Within r²SCAN, Ti₈Pb₃SiN₄ (R3̄m, no. 166) is found to have an atomic volume of 14.7 Å3/atom.